DFT results

Task: estimate the r2SCAN+D3(BJ)-ATM result for an atomically thin sheet of CuC4N2H4Cl2 (C2/m, #12) (layer count 2).
Answer: electron affinity χ 4.69 eV

Task: estimate the vdW-DF3-opt2 result for the (11-20) facet of Sr2AuN (R3m, #160) (7.6 Å thick).
Answer: electron affinity χ 2.30 eV

Task: estimate the HSE12 result for the (11-20) surface of Cs2AgAuTe2 (P-6m2) (4.7 Å film).
Answer: electron affinity χ 1.53 eV

Q: What does r2SCAN+D3(BJ) give for an atomically thin sheet of SnO2 (P-3m1, #164) (1 monolayer)?
A: The electron affinity χ is 5.34 eV.
As measured, SnO2 (P42/mnm) has an electron affinity of 4.9 eV.

Task: estimate the DFT-PBEsol result for the (010) facet of Pb3S2Se (P21/m, #11) (8.4 Å thick).
Answer: electron affinity χ 3.46 eV

Q: What does DFT-HSE06 give for the (010) facet of Mg2Cd2ZnS5 (Cm, #8) (8.0 Å thick)?
A: The electron affinity χ is 3.41 eV.

Q: What does DFT (LDA) give for a sheet of MgBi2F12 (P-1) (1 layer)?
A: The electron affinity χ is 7.72 eV.

Task: estimate the DFT (LDA) result for the (10-10) facet of Ca2PbBr6 (P-31m, #162) (12.6 Å thick).
Answer: electron affinity χ 3.25 eV

Q: What does PBEsol+D3(BJ) give for the (100) facet of In5GaSb6 (C2, #5) (13.7 Å thick)?
A: The electron affinity χ is 3.92 eV.

Q: What does mBEEF give for the (010) facet of Cs2TiF4Cl2 (C2/m, #12) (13.7 Å thick)?
A: The electron affinity χ is 4.02 eV.

Task: estimate the r2SCAN+rVV10 result for the (110) facet of Pb2SSe (I41/amd, #141) (8.5 Å thick).
Answer: electron affinity χ 3.32 eV

Task: estimate the HISS+SOC result for the (11-20) facet of In3GaAs4 (P3m1, #156) (6.3 Å thick).
Answer: electron affinity χ 4.09 eV